Calculated properties

interstitial hydrogen near the interface of nitridated SiO2 on 4H-polytype SiC(11-20) (0.2 Å into the 4H-SiC from interface 1, bonded to 1 N at charge +1, bonded to 1 Si at charge -1) was studied in r²SCAN (remark: one site in one model; the same calculation in HSE06 missed its lab check), where its thermodynamic charge-state transition energy (+1/-1) measured from the valence band top of 4H-SiC equals 2.17 eV.